H diffusion along the Σ17 (410)[001] symmetric tilt grain boundary in fcc Cu was studied in RPBE (remark: the same calculation in r2SCAN missed its lab check), where its segregation energy from its most stable site in bulk Cu (negative if bound) equals -0.22 eV.